Relaxed structures from a DFT study of Pd at the Σ7 (0001) twist grain boundary in hcp Ru

They can include metastable forms and reference structures, such as a clean host or a free molecule. Learned potentials proposed many of the starting structures, and made any amorphous part.

A periodic cell (PdRu251), relaxed in r2SCAN with the first 42 atoms held:
252
Lattice="12.3917 0 0 -6.1959 10.7316 0 0 0 25.8435" pbc="T T T"
Ru 8.261 0 1.094
Ru 2.065 3.577 1.094
Ru -4.131 7.154 1.094
Ru 5.596 0.525 1.155
Ru 2.943 1.006 1.155
Ru 0.365 1.547 1.186
Ru 10.049 2.046 1.155
Ru 7.354 2.487 1.186
Ru 4.674 3.119 1.186
Ru -0.6 4.102 1.155
Ru 9.139 4.584 1.155
Ru 6.561 5.124 1.186
Ru 3.853 5.623 1.155
Ru 1.158 6.065 1.186
Ru -1.523 6.697 1.186
Ru 5.596 7.679 1.155
Ru 2.943 8.161 1.155
Ru 0.365 8.702 1.186
Ru -2.343 9.2 1.155
Ru -5.039 9.642 1.186
Ru 4.674 10.274 1.186
Ru 4.131 0 24.749
Ru 6.796 0.525 24.688
Ru 9.449 1.006 24.688
Ru -0.365 1.547 24.658
Ru 2.343 2.046 24.688
Ru 5.038 2.487 24.658
Ru 7.718 3.119 24.658
Ru -2.065 3.577 24.749
Ru 0.6 4.102 24.688
Ru 3.253 4.584 24.688
Ru 5.831 5.124 24.658
Ru 8.539 5.623 24.688
Ru -1.158 6.065 24.658
Ru 1.522 6.697 24.658
Ru 4.131 7.154 24.749
Ru 6.796 7.679 24.688
Ru -2.943 8.161 24.688
Ru -0.365 8.702 24.658
Ru 2.343 9.2 24.688
Ru 5.038 9.642 24.658
Ru -4.674 10.274 24.658
Ru 4.133 0 3.298
Ru 1.488 0.495 3.254
Ru 11.222 1.04 3.254
Ru 8.566 1.528 3.256
Ru 5.883 2.044 3.255
Ru 3.238 2.552 3.256
Ru 0.593 3.076 3.253
Ru -2.063 3.578 3.297
Ru 7.685 4.072 3.255
Ru 5.027 4.616 3.255
Ru 2.37 5.106 3.253
Ru -0.312 5.621 3.261
Ru -2.956 6.128 3.254
Ru 6.79 6.653 3.256
Ru 4.133 7.155 3.298
Ru 1.487 7.648 3.252
Ru -1.169 8.194 3.252
Ru -3.826 8.682 3.256
Ru 5.883 9.198 3.254
Ru 3.238 9.706 3.255
Ru 0.593 10.23 3.257
Ru 8.266 0 5.364
Ru 5.61 0.508 5.38
Ru 2.959 1.023 5.38
Ru 0.309 1.533 5.39
Ru 10.035 2.046 5.38
Ru 7.38 2.55 5.391
Ru 4.723 3.073 5.39
Ru 2.072 3.577 5.368
Ru -0.586 4.086 5.378
Ru 9.155 4.598 5.389
Ru 6.505 5.111 5.391
Ru 3.841 5.623 5.378
Ru 1.183 6.126 5.391
Ru -1.473 6.651 5.391
Ru -4.125 7.154 5.364
Ru 5.612 7.664 5.379
Ru 2.958 8.178 5.379
Ru 0.307 8.688 5.397
Ru -2.356 9.201 5.38
Ru -5.014 9.704 5.391
Ru 4.723 10.226 5.39
Ru 1.488 0.507 7.528
Ru 11.222 1.026 7.527
Ru 8.565 1.531 7.54
Ru 5.902 2.045 7.527
Ru 3.252 2.558 7.54
Ru 0.596 3.067 7.535
Ru 7.685 4.082 7.533
Ru 5.028 4.606 7.528
Ru 2.374 5.112 7.535
Ru -0.297 5.623 7.532
Ru -2.946 6.137 7.538
Ru 6.795 6.646 7.541
Ru 1.488 7.662 7.523
Ru -1.174 8.184 7.529
Ru -3.828 8.686 7.542
Ru 5.902 9.199 7.529
Ru 3.251 9.711 7.539
Ru 0.597 10.222 7.543
Ru 4.138 0 7.558
Ru -2.058 3.574 7.555
Ru 4.141 7.158 7.556
Ru 8.27 0 9.623
Ru 2.071 3.58 9.619
Ru -0.581 4.073 9.637
Ru 1.193 6.121 9.635
Ru -4.123 7.155 9.621
Ru 5.615 0.503 9.663
Ru 2.973 1.031 9.663
Ru 0.327 1.534 9.658
Ru 10.038 2.049 9.664
Ru 7.379 2.538 9.665
Ru 4.723 3.085 9.664
Ru 9.174 4.605 9.672
Ru 6.523 5.109 9.665
Ru 3.847 5.631 9.658
Ru -1.484 6.665 9.651
Ru 5.619 7.656 9.666
Ru 2.974 8.185 9.658
Ru 0.323 8.683 9.671
Ru -2.361 9.206 9.668
Ru -5.015 9.697 9.668
Ru 4.72 10.235 9.666
Ru 1.53 0.479 11.728
Ru 11.258 1.091 11.732
Ru 5.848 2.034 11.734
Ru 7.734 4.028 11.738
Ru 5.041 4.672 11.732
Ru 1.553 7.629 11.729
Ru 5.847 9.186 11.738
Ru 8.569 1.543 11.76
Ru 3.268 2.589 11.767
Ru 0.628 3.018 11.774
Ru 10.299 3.532 11.838
Ru 2.388 5.114 11.752
Pd -0.322 5.624 11.771
Ru -2.966 6.157 11.775
Ru 6.824 6.623 11.769
Ru 4.131 7.161 11.832
Ru -1.159 8.276 11.752
Ru -3.849 8.685 11.768
Ru 3.259 9.716 11.764
Ru 0.601 10.206 11.765
Ru -2.047 10.719 11.825
Ru 8.252 0 14.012
Ru 2.051 3.578 14.009
Ru 8.25 7.154 14.023
Ru 10.857 0.455 14.103
Ru 1.145 1.084 14.113
Ru 3.838 1.53 14.076
Ru 6.544 2.029 14.112
Ru 9.123 2.571 14.084
Ru -0.61 3.054 14.067
Ru 4.66 4.032 14.105
Ru 7.333 4.667 14.106
Ru -2.359 5.115 14.085
Ru 2.919 6.15 14.072
Ru 5.583 6.629 14.074
Ru -1.537 7.599 14.11
Ru 1.148 8.228 14.106
Ru 3.839 8.687 14.081
Ru 6.548 9.185 14.114
Ru -3.268 9.729 14.079
Ru -0.609 10.203 14.074
Ru 0.332 5.607 14.187
Ru 6.778 0.499 16.178
Ru 9.422 1.025 16.178
Ru -0.326 1.535 16.176
Ru 2.358 2.051 16.178
Ru 5.014 2.537 16.175
Ru 7.669 3.082 16.178
Ru 10.316 3.576 16.222
Ru 0.583 4.069 16.189
Ru 3.228 4.603 16.177
Ru 5.868 5.111 16.177
Ru 8.551 5.626 16.181
Ru -1.192 6.115 16.194
Ru 1.479 6.661 16.186
Ru 4.12 7.152 16.219
Ru 6.777 7.654 16.18
Ru -2.97 8.181 16.18
Ru -0.326 8.688 16.18
Ru 2.356 9.203 16.176
Ru 5.014 9.693 16.177
Ru -4.721 10.237 16.181
Ru -2.074 10.73 16.218
Ru 10.904 0.504 18.315
Ru 1.168 1.027 18.315
Ru 3.826 1.529 18.303
Ru 6.488 2.042 18.314
Ru 9.139 2.553 18.304
Ru -0.601 3.065 18.306
Ru 2.059 3.576 18.288
Ru 4.708 4.082 18.316
Ru 7.363 4.604 18.316
Ru -2.373 5.105 18.309
Ru 0.293 5.619 18.323
Ru 2.945 6.13 18.305
Ru 5.595 6.644 18.304
Ru 8.252 7.154 18.288
Ru -1.488 7.661 18.317
Ru 1.168 8.182 18.316
Ru 3.825 8.684 18.303
Ru 6.488 9.197 18.314
Ru -3.251 9.709 18.304
Ru -0.6 10.222 18.304
Ru 2.057 10.73 18.286
Ru 4.125 0 20.48
Ru 6.782 0.509 20.463
Ru 9.433 1.022 20.464
Ru -0.307 1.532 20.453
Ru 2.356 2.045 20.463
Ru 5.013 2.549 20.452
Ru 7.669 3.071 20.453
Ru 10.321 3.576 20.483
Ru 0.586 4.085 20.465
Ru 3.238 4.6 20.466
Ru 5.889 5.11 20.453
Ru 8.551 5.623 20.465
Ru -1.183 6.127 20.454
Ru 1.474 6.649 20.453
Ru 4.125 7.154 20.48
Ru 6.782 7.663 20.463
Ru -2.958 8.177 20.464
Ru -0.307 8.688 20.456
Ru 2.357 9.2 20.463
Ru 5.013 9.703 20.453
Ru -4.722 10.226 20.453
Ru 8.258 -0.001 22.547
Ru 2.062 3.576 22.546
Ru 8.257 7.154 22.547
Ru 10.903 0.494 22.589
Ru 1.168 1.038 22.59
Ru 3.824 1.526 22.588
Ru 6.507 2.042 22.589
Ru 9.151 2.55 22.588
Ru -0.595 3.075 22.588
Ru 4.707 4.071 22.59
Ru 7.363 4.615 22.59
Ru -2.372 5.103 22.589
Ru 0.312 5.62 22.591
Ru 2.956 6.128 22.588
Ru 5.601 6.652 22.588
Ru -1.489 7.648 22.589
Ru 1.168 8.193 22.59
Ru 3.824 8.681 22.588
Ru 6.507 9.197 22.589
Ru -3.24 9.705 22.588
Ru -0.595 10.23 22.588

A periodic cell (PdRu251), relaxed in r2SCAN with the first 42 atoms held:
252
Lattice="12.3917 0 0 -6.1959 10.7316 0 0 0 25.8435" pbc="T T T"
Ru 8.261 0 1.094
Ru 2.065 3.577 1.094
Ru -4.131 7.154 1.094
Ru 5.596 0.525 1.155
Ru 2.943 1.006 1.155
Ru 0.365 1.547 1.186
Ru 10.049 2.046 1.155
Ru 7.354 2.487 1.186
Ru 4.674 3.119 1.186
Ru -0.6 4.102 1.155
Ru 9.139 4.584 1.155
Ru 6.561 5.124 1.186
Ru 3.853 5.623 1.155
Ru 1.158 6.065 1.186
Ru -1.523 6.697 1.186
Ru 5.596 7.679 1.155
Ru 2.943 8.161 1.155
Ru 0.365 8.702 1.186
Ru -2.343 9.2 1.155
Ru -5.039 9.642 1.186
Ru 4.674 10.274 1.186
Ru 4.131 0 24.749
Ru 6.796 0.525 24.688
Ru 9.449 1.006 24.688
Ru -0.365 1.547 24.658
Ru 2.343 2.046 24.688
Ru 5.038 2.487 24.658
Ru 7.718 3.119 24.658
Ru -2.065 3.577 24.749
Ru 0.6 4.102 24.688
Ru 3.253 4.584 24.688
Ru 5.831 5.124 24.658
Ru 8.539 5.623 24.688
Ru -1.158 6.065 24.658
Ru 1.522 6.697 24.658
Ru 4.131 7.154 24.749
Ru 6.796 7.679 24.688
Ru -2.943 8.161 24.688
Ru -0.365 8.702 24.658
Ru 2.343 9.2 24.688
Ru 5.038 9.642 24.658
Ru -4.674 10.274 24.658
Ru 1.485 0.493 3.253
Ru 11.22 1.038 3.252
Ru 8.564 1.525 3.257
Ru 5.88 2.041 3.255
Ru 3.235 2.549 3.253
Ru 0.591 3.073 3.262
Ru 10.326 3.575 3.297
Ru 7.681 4.069 3.254
Ru 5.024 4.615 3.254
Ru 2.367 5.101 3.254
Ru -0.316 5.619 3.253
Ru -2.961 6.127 3.256
Ru 6.786 6.651 3.256
Ru 4.129 7.152 3.299
Ru 1.484 7.646 3.255
Ru -1.172 8.192 3.255
Ru -3.829 8.679 3.256
Ru 5.88 9.195 3.254
Ru 3.235 9.704 3.256
Ru 0.59 10.228 3.257
Ru -2.068 10.73 3.3
Ru 5.604 0.504 5.381
Ru 2.953 1.017 5.387
Ru 0.301 1.528 5.388
Ru 10.028 2.041 5.387
Ru 7.373 2.544 5.391
Ru 4.717 3.067 5.391
Ru 2.066 3.573 5.364
Ru -0.592 4.083 5.379
Ru 9.148 4.594 5.38
Ru 6.497 5.106 5.39
Ru 3.833 5.619 5.379
Ru 1.176 6.122 5.396
Ru -1.479 6.645 5.391
Ru 8.26 7.15 5.363
Ru 5.604 7.657 5.379
Ru 2.951 8.171 5.38
Ru 0.301 8.682 5.392
Ru -2.362 9.196 5.381
Ru -5.019 9.699 5.39
Ru 4.715 10.221 5.391
Ru 2.065 10.727 5.364
Ru 1.473 0.496 7.529
Ru 11.212 1.017 7.523
Ru 8.556 1.523 7.543
Ru 5.891 2.035 7.529
Ru 3.243 2.55 7.536
Ru 0.588 3.06 7.537
Ru 7.672 4.074 7.528
Ru 5.017 4.598 7.529
Ru 2.363 5.099 7.539
Ru -0.307 5.615 7.531
Ru -2.957 6.126 7.541
Ru 6.785 6.637 7.539
Ru 1.474 7.649 7.533
Ru -1.179 8.174 7.53
Ru -3.836 8.679 7.54
Ru 5.892 9.188 7.528
Ru 3.239 9.701 7.54
Ru 0.588 10.214 7.54
Ru 10.323 3.575 7.554
Ru 4.126 7.147 7.556
Ru -2.069 10.726 7.561
Ru 0.308 1.519 9.638
Ru 2.067 3.565 9.606
Ru -0.598 4.07 9.644
Ru 8.256 7.148 9.622
Ru 2.061 10.721 9.622
Ru 5.603 0.489 9.666
Ru 2.951 1.019 9.676
Ru 10.024 2.043 9.663
Ru 7.364 2.525 9.668
Ru 4.711 3.073 9.663
Ru 9.149 4.592 9.663
Ru 6.512 5.099 9.666
Ru 3.829 5.619 9.66
Ru 1.169 6.097 9.671
Ru -1.491 6.652 9.664
Ru 5.601 7.641 9.663
Ru 2.955 8.17 9.669
Ru 0.313 8.677 9.666
Ru -2.368 9.195 9.666
Ru -5.026 9.68 9.66
Ru 4.709 10.221 9.657
Ru 11.209 1.039 11.723
Ru 5.818 2.017 11.736
Ru 7.728 4.019 11.739
Ru 5.034 4.656 11.732
Ru -0.383 5.619 11.743
Ru 1.51 7.592 11.74
Ru -1.157 8.215 11.732
Ru 5.836 9.173 11.728
Ru 1.521 0.414 11.751
Ru 8.542 1.517 11.769
Ru 3.286 2.559 11.767
Pd 0.615 3.037 11.813
Ru 10.287 3.577 11.824
Ru 2.38 5.115 11.766
Ru -2.954 6.128 11.761
Ru 6.797 6.615 11.768
Ru 4.115 7.131 11.829
Ru -3.862 8.685 11.765
Ru 3.264 9.73 11.76
Ru 0.598 10.193 11.77
Ru -2.071 10.727 11.83
Ru 8.26 0.004 14.018
Ru -4.135 7.166 14.015
Ru 10.879 0.483 14.111
Ru 1.153 1.102 14.108
Ru 3.857 1.54 14.082
Ru 6.564 2.042 14.105
Ru 9.142 2.584 14.075
Ru -0.621 3.068 14.125
Ru 2.086 3.607 14.059
Ru 4.68 4.05 14.113
Ru 7.352 4.682 14.105
Ru -2.337 5.12 14.079
Ru 0.366 5.618 14.104
Ru 2.942 6.161 14.082
Ru 5.599 6.641 14.078
Ru -1.518 7.628 14.114
Ru 1.155 8.257 14.107
Ru 3.854 8.697 14.075
Ru 6.558 9.199 14.107
Ru -3.25 9.735 14.077
Ru -0.596 10.216 14.083
Ru 4.132 0.009 16.222
Ru 6.79 0.513 16.177
Ru 9.433 1.033 16.182
Ru -0.311 1.541 16.185
Ru 2.372 2.057 16.181
Ru 5.029 2.547 16.179
Ru 7.683 3.094 16.177
Ru -2.065 3.588 16.22
Ru 0.596 4.091 16.184
Ru 3.242 4.613 16.181
Ru 5.886 5.122 16.179
Ru 8.566 5.637 16.177
Ru -1.168 6.128 16.181
Ru 1.486 6.67 16.179
Ru 4.133 7.165 16.221
Ru 6.789 7.667 16.177
Ru -2.958 8.19 16.18
Ru -0.312 8.698 16.179
Ru 2.372 9.214 16.178
Ru 5.026 9.703 16.177
Ru -4.709 10.249 16.175
Ru 8.262 0.006 18.288
Ru 10.913 0.512 18.314
Ru 1.179 1.034 18.316
Ru 3.835 1.538 18.304
Ru 6.499 2.051 18.316
Ru 9.148 2.562 18.304
Ru -0.591 3.075 18.308
Ru 2.068 3.584 18.291
Ru 4.719 4.09 18.316
Ru 7.374 4.612 18.316
Ru -2.361 5.117 18.304
Ru 0.303 5.628 18.311
Ru 2.954 6.14 18.304
Ru 5.606 6.653 18.304
Ru -4.13 7.162 18.287
Ru -1.478 7.667 18.316
Ru 1.178 8.19 18.315
Ru 3.835 8.692 18.305
Ru 6.498 9.206 18.314
Ru -3.243 9.716 18.303
Ru -0.59 10.23 18.304
Ru 4.131 0.004 20.481
Ru 6.788 0.514 20.464
Ru 9.44 1.027 20.465
Ru -0.301 1.538 20.455
Ru 2.363 2.051 20.465
Ru 5.02 2.554 20.454
Ru 7.676 3.077 20.453
Ru -2.065 3.582 20.48
Ru 0.592 4.091 20.464
Ru 3.244 4.605 20.464
Ru 5.895 5.115 20.453
Ru 8.559 5.628 20.463
Ru -1.175 6.131 20.455
Ru 1.479 6.653 20.455
Ru 4.132 7.159 20.48
Ru 6.788 7.668 20.463
Ru -2.952 8.182 20.464
Ru -0.3 8.693 20.453
Ru 2.363 9.205 20.464
Ru 5.02 9.709 20.452
Ru -4.716 10.231 20.453
Ru 8.261 0.002 22.547
Ru 2.065 3.579 22.548
Ru -4.131 7.156 22.547
Ru 10.906 0.496 22.589
Ru 1.17 1.04 22.59
Ru 3.827 1.528 22.588
Ru 6.51 2.045 22.59
Ru 9.155 2.553 22.588
Ru -0.592 3.078 22.59
Ru 4.71 4.074 22.589
Ru 7.367 4.618 22.59
Ru -2.369 5.106 22.588
Ru 0.314 5.622 22.589
Ru 2.959 6.131 22.588
Ru 5.604 6.655 22.588
Ru -1.486 7.651 22.59
Ru 1.17 8.196 22.59
Ru 3.827 8.683 22.589
Ru 6.51 9.199 22.59
Ru -3.237 9.707 22.588
Ru -0.592 10.232 22.588

A periodic cell (PdRu251), relaxed in r2SCAN with the first 42 atoms held:
252
Lattice="12.3917 0 0 -6.1959 10.7316 0 0 0 25.8435" pbc="T T T"
Ru 8.261 0 1.094
Ru 2.065 3.577 1.094
Ru -4.131 7.154 1.094
Ru 5.596 0.525 1.155
Ru 2.943 1.006 1.155
Ru 0.365 1.547 1.186
Ru 10.049 2.046 1.155
Ru 7.354 2.487 1.186
Ru 4.674 3.119 1.186
Ru -0.6 4.102 1.155
Ru 9.139 4.584 1.155
Ru 6.561 5.124 1.186
Ru 3.853 5.623 1.155
Ru 1.158 6.065 1.186
Ru -1.523 6.697 1.186
Ru 5.596 7.679 1.155
Ru 2.943 8.161 1.155
Ru 0.365 8.702 1.186
Ru -2.343 9.2 1.155
Ru -5.039 9.642 1.186
Ru 4.674 10.274 1.186
Ru 4.131 0 24.749
Ru 6.796 0.525 24.688
Ru 9.449 1.006 24.688
Ru -0.365 1.547 24.658
Ru 2.343 2.046 24.688
Ru 5.038 2.487 24.658
Ru 7.718 3.119 24.658
Ru -2.065 3.577 24.749
Ru 0.6 4.102 24.688
Ru 3.253 4.584 24.688
Ru 5.831 5.124 24.658
Ru 8.539 5.623 24.688
Ru -1.158 6.065 24.658
Ru 1.522 6.697 24.658
Ru 4.131 7.154 24.749
Ru 6.796 7.679 24.688
Ru -2.943 8.161 24.688
Ru -0.365 8.702 24.658
Ru 2.343 9.2 24.688
Ru 5.038 9.642 24.658
Ru -4.674 10.274 24.658
Ru 4.13 0.001 3.299
Ru 1.485 0.496 3.254
Ru 11.22 1.041 3.253
Ru 8.564 1.528 3.255
Ru 5.881 2.044 3.254
Ru 3.236 2.552 3.255
Ru 0.59 3.077 3.255
Ru -2.066 3.578 3.303
Ru 7.682 4.072 3.253
Ru 5.024 4.617 3.255
Ru 2.368 5.105 3.256
Ru -0.316 5.621 3.253
Ru -2.96 6.128 3.255
Ru 6.786 6.654 3.256
Ru 4.13 7.155 3.297
Ru 1.485 7.65 3.254
Ru -1.172 8.194 3.254
Ru -3.828 8.682 3.256
Ru 5.881 9.199 3.255
Ru 3.236 9.706 3.255
Ru 0.59 10.231 3.255
Ru 8.261 0.001 5.363
Ru 5.605 0.51 5.379
Ru 2.953 1.023 5.379
Ru 0.302 1.534 5.395
Ru 10.029 2.046 5.38
Ru 7.373 2.55 5.395
Ru 4.718 3.072 5.39
Ru 2.065 3.577 5.363
Ru -0.59 4.087 5.381
Ru 9.149 4.601 5.381
Ru 6.498 5.111 5.391
Ru 3.835 5.625 5.379
Ru 1.177 6.128 5.39
Ru -1.479 6.65 5.395
Ru -4.129 7.155 5.363
Ru 5.604 7.664 5.379
Ru 2.954 8.177 5.379
Ru 0.302 8.688 5.39
Ru -2.361 9.201 5.379
Ru -5.018 9.705 5.39
Ru 4.717 10.227 5.39
Ru 1.478 0.508 7.531
Ru 11.212 1.029 7.527
Ru 8.556 1.53 7.54
Ru 5.894 2.045 7.531
Ru 3.241 2.556 7.539
Ru 0.592 3.071 7.539
Ru 7.674 4.086 7.527
Ru 5.017 4.606 7.528
Ru 2.362 5.11 7.539
Ru -0.301 5.621 7.527
Ru -2.956 6.135 7.539
Ru 6.785 6.648 7.539
Ru 1.477 7.662 7.528
Ru -1.179 8.184 7.531
Ru -3.835 8.686 7.54
Ru 5.894 9.2 7.528
Ru 3.242 9.71 7.539
Ru 0.59 10.225 7.539
Ru 4.13 0.001 7.555
Ru -2.066 3.579 7.558
Ru 4.13 7.156 7.556
Ru 8.26 0.001 9.622
Ru 2.066 3.579 9.623
Ru -4.131 7.157 9.623
Ru 5.603 0.504 9.664
Ru 2.959 1.027 9.663
Ru 0.314 1.538 9.664
Ru 10.022 2.048 9.652
Ru 7.369 2.539 9.664
Ru 4.708 3.081 9.665
Ru -0.588 4.081 9.653
Ru 9.153 4.608 9.652
Ru 6.507 5.117 9.654
Ru 3.832 5.628 9.666
Ru 1.176 6.117 9.654
Ru -1.488 6.66 9.664
Ru 5.602 7.662 9.667
Ru 2.957 8.178 9.666
Ru 0.312 8.693 9.665
Ru -2.368 9.206 9.663
Ru -5.022 9.694 9.665
Ru 4.707 10.234 9.654
Ru 1.521 0.465 11.732
Ru 11.24 1.037 11.726
Ru 5.835 2.031 11.733
Ru 7.665 4.06 11.725
Ru 5.057 4.668 11.732
Ru -0.321 5.644 11.726
Ru 1.511 7.598 11.73
Ru -1.163 8.244 11.733
Ru 5.821 9.206 11.732
Ru 4.13 0.003 11.824
Ru 8.508 1.514 11.776
Ru 3.24 2.575 11.767
Ru 0.63 3.038 11.775
Ru 2.334 5.109 11.766
Ru -2.945 6.185 11.776
Ru 6.8 6.627 11.765
Ru 4.13 7.157 11.827
Ru -3.851 8.676 11.767
Ru 3.254 9.735 11.765
Ru 0.606 10.219 11.766
Pd -2.067 3.579 11.866
Ru 2.068 3.579 14.024
Ru 8.257 7.154 14.025
Ru 2.067 10.726 14.024
Ru 10.874 0.471 14.116
Ru 1.155 1.088 14.109
Ru 3.855 1.528 14.076
Ru 6.564 2.028 14.11
Ru 9.136 2.558 14.105
Ru -0.591 3.05 14.104
Ru 4.675 4.031 14.104
Ru 7.365 4.651 14.118
Ru -2.35 5.114 14.105
Ru 0.349 5.599 14.117
Ru 2.942 6.15 14.075
Ru 5.592 6.621 14.075
Ru -1.523 7.606 14.108
Ru 1.156 8.239 14.105
Ru 3.858 8.683 14.075
Ru 6.561 9.182 14.105
Ru -3.252 9.726 14.076
Ru -0.603 10.201 14.076
Ru 6.787 0.498 16.179
Ru 9.431 1.022 16.186
Ru -0.312 1.532 16.185
Ru 2.37 2.048 16.179
Ru 5.025 2.537 16.177
Ru 7.681 3.078 16.185
Ru -2.064 3.575 16.229
Ru 0.594 4.075 16.186
Ru 3.239 4.603 16.177
Ru 5.882 5.108 16.177
Ru 8.564 5.628 16.186
Ru -1.172 6.115 16.185
Ru 1.486 6.658 16.176
Ru 4.132 7.153 16.218
Ru 6.786 7.654 16.177
Ru -2.959 8.18 16.178
Ru -0.313 8.687 16.177
Ru 2.37 9.201 16.177
Ru 5.026 9.691 16.176
Ru -4.71 10.234 16.176
Ru -2.064 10.73 16.219
Ru 10.912 0.502 18.315
Ru 1.178 1.025 18.316
Ru 3.835 1.529 18.304
Ru 6.496 2.041 18.316
Ru 9.149 2.552 18.308
Ru -0.591 3.066 18.309
Ru 2.068 3.575 18.288
Ru 4.718 4.08 18.315
Ru 7.372 4.604 18.315
Ru -2.362 5.107 18.309
Ru 0.303 5.62 18.315
Ru 2.953 6.13 18.303
Ru 5.604 6.644 18.304
Ru -4.132 7.155 18.289
Ru -1.479 7.659 18.316
Ru 1.177 8.179 18.314
Ru 3.834 8.683 18.303
Ru 6.497 9.197 18.315
Ru -3.243 9.708 18.303
Ru -0.592 10.22 18.304
Ru 2.064 10.727 18.288
Ru 4.131 -0.001 20.48
Ru 6.787 0.508 20.464
Ru 9.439 1.021 20.466
Ru -0.301 1.532 20.455
Ru 2.362 2.045 20.464
Ru 5.019 2.549 20.454
Ru 7.675 3.07 20.455
Ru -2.065 3.576 20.482
Ru 0.592 4.085 20.465
Ru 3.243 4.6 20.464
Ru 5.894 5.109 20.453
Ru 8.558 5.623 20.465
Ru -1.177 6.126 20.455
Ru 1.479 6.648 20.453
Ru 4.131 7.153 20.48
Ru 6.787 7.662 20.463
Ru -2.953 8.176 20.465
Ru -0.301 8.687 20.453
Ru 2.362 9.199 20.464
Ru 5.019 9.703 20.453
Ru -4.717 10.225 20.453
Ru 2.066 3.576 22.547
Ru -4.132 7.154 22.547
Ru 2.064 10.73 22.547
Ru 10.905 0.493 22.59
Ru 1.171 1.038 22.59
Ru 3.827 1.526 22.588
Ru 6.51 2.042 22.59
Ru 9.155 2.55 22.59
Ru -0.592 3.075 22.59
Ru 4.71 4.071 22.59
Ru 7.366 4.615 22.59
Ru -2.369 5.103 22.59
Ru 0.314 5.619 22.59
Ru 2.959 6.128 22.588
Ru 5.604 6.652 22.588
Ru -1.486 7.648 22.59
Ru 1.17 8.193 22.59
Ru 3.827 8.68 22.588
Ru 6.51 9.197 22.59
Ru -3.237 9.705 22.588
Ru -0.592 10.229 22.588
